{"compound": "a-InGaZnO4 (cooling rate 270 K/ps)", "system": "In atom (bonded to 5 O; to 6 O without the defect; 2.54 Å from the defect) at an O vacancy (charge +2; the missing O was bonded to 1 In, 1 Ga and 1 Zn; nearest metals Zn at 2.1 Å, In at 2.5 Å, Ga at 3.0 Å, Ga at 3.1 Å and Ga at 3.5 Å)", "method": "LAK on r²SCAN geometries", "remark": "such values missed their lab check, which had only other elements; a learned potential made the glass", "quadrupole coupling C_Q of ¹¹⁵In [MHz]": 295}